[r²SCAN] CoPd4Cu in No. 123: colour CIELAB (L*) = 86, colour CIELAB (a*) = -1, colour CIELAB (b*) = 6, colour CIELAB (C*) = 6
[r²SCAN] β-AgCuPO4: electron mass (along b) = 18 m_e
[r²SCAN] Sr2Pd5Si3 in No. 72: reflectance (450 nm) = 46 %, reflectance (550 nm) = 59 %, reflectance (633 nm) = 67 %, reflectance (650 nm) = 68 %
[r²SCAN] Na2BaSr2Sn2 in No. 166: volume = 36.7 Å³/atom
[r²SCAN] Nb6SnTe in Pm-3: unscreened plasma energy of free electrons = 2.28 eV, lowest plasmon = 20.61 eV, sunlight absorbed by an opaque piece = 39 %, daylight through a 10 nm film = 14 %, mean interband ε2 from 800 to 2500 nm = 50
[r²SCAN] LaY3S4 in No. 221: bulk modulus = 95 GPa
[r²SCAN+rVV10] Ca3MgTe4 in No. 65: electron mass (along a) = 0.36 m_e, electron mass (along c) = 0.38 m_e, electron mass (along b) = 0.56 m_e
[HSE06] Zn2FeTa2O8 in No. 15: computed least direct gap = 3.19 eV, computed band gap with spin-orbit coupling = 3.12 eV
[r²SCAN+rVV10] PrNdH2I4 in No. 187: nearest neighbours (Nd–H) = 2.38 Å, nearest neighbours (Pr–H) = 2.38 Å, nearest neighbours (Nd–I) = 3.21 Å, nearest neighbours (Pr–I) = 3.23 Å
[r²SCAN] KRa2BiO5 in No. 71: electron mass (along c) = 0.49 m_e, electron mass (along a) = 0.49 m_e, electron mass (along b) = 0.99 m_e
[r²SCAN] tetragonal CaTiO3: distance to the next valence band = 0.00 eV
[r²SCAN] NiGaCr4Se8 in No. 216: mean Bader basin volume (Ni) = 14.8 Å³, mean Bader basin volume (Ga) = 15.0 Å³, mean Bader basin volume (Cr) = 10.7 Å³, mean Bader basin volume (Se) = 26.6 Å³
[HSE06] Ba2NF in No. 166: computed least direct gap = 1.91 eV, computed band gap with spin-orbit coupling = 1.90 eV
[r²SCAN] UNTe in No. 129: electrons per atom (filled shells, Te 5s) = 1.7, band centre from the Fermi level (filled shells, Te 5s) = -10.61 eV, electrons per atom (filled shells, Te 5p) = 4.1, band centre from the Fermi level (filled shells, Te 5p) = -2.05 eV
[r²SCAN+rVV10] La6Co2Rh in No. 162: formation energy = -0.12 eV/atom
[r²SCAN] Zr4C2P in No. 63: nearest neighbours (Zr–C) = 2.27 Å, nearest neighbours (Zr–P) = 2.58 Å